{"compound": "Sc2RhAg", "space_group": "P4/mmm", "method": "r²SCAN", "electron occupation of the 3d subshell per scandium atom": 1.8, "DOS-weighted average of E − EF over occupied Sc 3d states [eV]": -2.14, "electron occupation of the 4d subshell per rhodium atom": 8.4, "DOS-weighted average of E − EF over occupied Rh 4d states [eV]": -2.63, "electron occupation of the 4d subshell per silver atom": 9.7, "DOS-weighted average of E − EF over occupied Ag 4d states [eV]": -5.74}
{"compound": "Bi3SiO7", "space_group": "P63", "method": "r²SCAN", "NN Si–O separation [Å]": 1.63, "NN Bi–O separation [Å]": 2.14}